Calculated properties

pristine p(2×2)-reconstructed Ge(100) with buckled dimers, adsorbed product of the step InMe3 → InMe2* + Me*, 0.78 nm⁻² coverage
functional: r²SCAN on r²SCAN+rVV10 geometries
remark: the product may have lower forms
vacuum-level shift upon adsorption (vs. the adsorbate-free surface): -0.26 eV

isolated W adatom on Mo(110) with 25% Mn in the top layer
functional: DFT (PBEsol)
remark: the same calculation in r2SCAN+rVV10 missed its lab check on metal adatoms; the added element's arrangement is assumed
adatom adsorption energy, E$_{ads}$ = E(slab+atom) − E(slab) − E(atom): -7.699 eV

Si3 Ti5 (P6$_3$/mcm), one Cl atom captured by the Ti monovacancy, minimum-energy V_Ti site, Cl neighbors: 5 Ti
functional: RPBE on rescaled r²SCAN geometries
remark: not checked against measurements; includes the vacancy's move to another kind of site; a site further from the vacancy may bind it more
vacancy trapping energy of interstitial chlorine neglecting zero-point energy (positive when trapping is favorable): 0.08 eV
Cl–vacancy binding energy (relative to interstitial Cl, positive for attraction, with r2SCAN ZPE correction): 0.08 eV

activated complex in the gas-phase abstraction reaction of AlH(CH$_3$)$_2$ with atomic oxygen that yields AlH(CH$_2$)(CH$_3$) and OH, on the S = 1 surface
functional: ωB97X-D3(BJ)
α minus β electron population on the first reactant's atoms: 1.40

rock salt ZnO with Na on 4.17% of the cation sites and Ga on 4.17% of the cation sites, stress-free, one quasi-random Zn44Na2Ga2O48 cell
functional: r²SCAN+rVV10
remark: this method missed its lab check
total energy relative to the wurtzite structure: 121.5 meV per formula unit

H/Si$_{0.5}$Ge$_{0.5}$(100)-(2×1) at a coverage of one H on each dimer atom, etch step (*Ge)2(*SiH)Ge• + Br2(g) → (*Ge)2(*SiH)GeBr + Br(g) (the dangling bond taking Br from Br2), supercell cross-section 1.22 nm²
functional: rev-vdW-DF2//r²SCAN+rVV10
remark: not checked against measurements; one random arrangement of the alloy; other bonds change too; the by-product is still bonded; without the halogen atom's spin-orbit coupling
reaction energy before product desorption (relative to isolated reactants): -2.21 eV

4H-SiC (P6$_3$mc), substitutional Mg on the Si site paired with substitutional vanadium on the Si site, 4H polytype, charge -2, spin 1/2, on the quasi-cubic site of Si and the quasi-cubic site of Si, about C1 symmetry, nucleus: V with 4 C at 1.85 to 2.01 Å, part of the defect and with the most spin
functional: r²SCAN on HSE06 geometries
remark: transition-metal guests' couplings missed their lab check; the orbital term is left out, and may be large
Fermi contact contribution to the ⁵¹V hyperfine coupling: -17.5 MHz
b(⁵¹V) (A$_∥$ = a + 2b): -79.3 MHz

gas-phase abstraction from YCl$_3$ by CH$_3$ to form YCl$_2$ and CH$_3$Cl
functional: transition-state theory with Eckart tunneling on CCSD(T)//ωB97X-D3(BJ)
remark: not checked against measurements; a large T1 diagnostic; its basis overbinds saddles with such heavy atoms, so the barrier is probably too low
log10(k$_∞$/cm³ molecule⁻¹ s⁻¹) at 100 °C: -33.1
log10(k$_∞$/cm³ molecule⁻¹ s⁻¹) at 200 °C: -28.5
log10(k$_∞$/cm³ molecule⁻¹ s⁻¹) at 300 °C: -25.7
log10(k$_∞$/cm³ molecule⁻¹ s⁻¹) at 400 °C: -23.7

C1 Nb1 (Fm$\bar{3}$m), substitutional Mn on the Nb site
functional: r2SCAN meta-GGA
remark: not checked against measurements
dissolution energy of Mn with elemental bulk Mn and Nb as reference states: 2.13 eV

near-interface Si dangling bond backed by three C, SiO$_2$ on 4H-SiC(1$\bar{1}$00), 0.2 Å into the 4H-SiC from interface 1, total charge 0, reaction: Si• + HF → Si-F + H
functional: r2SCAN meta-GGA
remark: one path at one site in one model; not checked against measurements
reaction energy for infinitely separated reactants and products: -0.56 eV

gallium interstitial close to the amorphous HfO$_2$/amorphous InGaZn$_4$O$_7$ interface, 0.1 Å from interface 2 in a-HfO$_2$, bonded to 5 O for q = +3 and to 5 O for q = +1
functional: TASK
remark: one site in one model; one charge is only metastable; the same calculation in HSE06 missed its lab check
+3/+2 trap level above the valence band edge of amorphous InGaZn$_4$O$_7$: 3.58 eV
+3/+1 trap level above the valence band edge of amorphous InGaZn$_4$O$_7$: 2.49 eV

Hf1 O4 Zr1 (Pc), substitutional Si on the Hf site, net spin moment: 1 μB for charge -1, 0 μB for charge -2
functional: r2SCAN meta-GGA
remark: a lower electronic state was found; such values missed their lab check
energy released on relaxing charge state -1 from the equilibrium geometry of charge state -2 to its own: 1.19 eV
S (q = -1, from the q = -2 geometry): 27
effective phonon energy ħΩ in charge state -1, along the -1/-2 configuration coordinate: 38 meV
energy released on relaxing charge state -2 from the equilibrium geometry of charge state -1 to its own: 0.78 eV
S (q = -2, from the q = -1 geometry): 19
effective phonon energy ħΩ in charge state -2, along the -1/-2 configuration coordinate: 31 meV

hydroxylated monoclinic ZrO2(-111), with 4.5 bridging OH per nm², surface Zr atom (bonded to 6 O; 1.4 Å below the adsorbate-free surface's top heavy atom) beside intact adsorbed NH3, coverage 0.75 per nm²
functional: r²SCAN ΔSCF on r²SCAN+rVV10 geometries
remark: its lab check passed, but had no case like this; a bond of the surface opens; less sure for a transition metal in a compound
Zr 3d5/2 binding energy shift relative to the substrate peak: 0.35 eV
initial-state part of BE(Zr 3d5/2) − BE(substrate Zr 3d5/2): 0.25 eV
final-state contribution to the Zr 3d5/2 core-level shift relative to the substrate peak: 0.10 eV

β-Si$_3$N$_4$ (P6$_3$/m), substitutional Al on the Si site paired with Si on the N site, 3-coordinate N site, mean N–Si bond length 1.73 Å, spin-only moments 1 μB (charge +1) and 0 μB (charge 0)
functional: HISS
remark: one charge is never the lowest (negative U); the pair isn't bound at some charges; such values missed their lab check
energy released on relaxing charge state +1 from the equilibrium geometry of charge state 0 to its own: 0.95 eV
S (q = +1, from the q = 0 geometry): 19
effective phonon energy ħΩ in charge state +1, along the +1/0 configuration coordinate: 42 meV
energy released on relaxing charge state 0 from the equilibrium geometry of charge state +1 to its own: 1.14 eV
S (q = 0, from the q = +1 geometry): 19
effective phonon energy ħΩ in charge state 0, along the +1/0 configuration coordinate: 55 meV

V_Ga–2H near the a-Al$_2$O$_3$/a-InGaZnO$_4$ interface, 2.2 Å from interface 1 on the amorphous InGaZnO$_4$ side
functional: HSE06 hybrid DFT
remark: one site in one model; the passivant doesn't stay bonded at the defect
integrated spin density in charge state -1: 0.00 μB

α-Al$_2$O$_3$, substitutional Ga on the Al site paired with an interstitial H atom, net magnetization 1 μB (q = -2), 0 μB (q = -3), metastable geometry for q = -3
functional: HISS
remark: the pair isn't bound at some charges; such values missed their lab check
energy released on relaxing charge state -2 from the equilibrium geometry of charge state -3 to its own: 1.60 eV
S (q = -2, from the q = -3 geometry): 23
effective phonon energy ħΩ in charge state -2, along the -2/-3 configuration coordinate: 61 meV
energy released on relaxing charge state -3 from the equilibrium geometry of charge state -2 to its own: 1.54 eV
S (q = -3, from the q = -2 geometry): 23
effective phonon energy ħΩ in charge state -3, along the -2/-3 configuration coordinate: 59 meV